Calculated properties

Crystal  Case  Method  Remark  Result
rutile TiO2 with 2 Sc for Ti and 1 O vacancy in 8 formula units  lowest arrangement found, (110) film clamped to the lattice of IrO2, space group Imm2, the ideal rutile cell's axes a ≤ b, single domain at 0 K and fixed strain  DFT-LDA  the same calculation in r2SCAN+rVV10 missed its lab check; for one orientation of the dopants; undoped rutile TiO2 comes out much too soft  smallest principal component of the static permittivity tensor 21.3; intermediate principal value of the static permittivity tensor 42.9; largest principal static dielectric constant 56.8
CH2* → CH* + H* on Ir(211)  -  rev-vdW-DF2  this method missed its lab check  activation energy (Ea) relative to the adsorbed reactant state 0.49 eV
interstitial O at the coincidence interface of IrAl(110) with Ta-terminated WC-type TaN(0001)  one solute atom per 1.14 nm², matched at 9:16 surface cells, rotated by 5.9°, TaN strained by -0.4% and -4.2%  RPBE  not checked against measurements; an idealized interface, with no sites tried inside the TaN  minimum segregation energy over all sites, referenced to an interstitial site in bulk IrAl (negative = attractive) -3.19 eV
amorphous mixed oxide of indium, gallium and zinc in the atomic proportions 2:1:2  Zn atom (bonded to 4 O; 3.72 Å from the defect) at interstitial H (charge -1; as H on metal; nearest metals Zn at 1.6 Å, Ga at 1.8 Å, In at 3.0 Å, Zn at 3.5 Å and In at 3.5 Å)  r²SCAN  such values missed their lab check; a learned potential made the glass; usually not the lowest form at this charge; includes a lasting rearrangement of the glass  ⁶⁷Zn quadrupole coupling constant (C_Q) 13.1 MHz; η (EFG) 0.36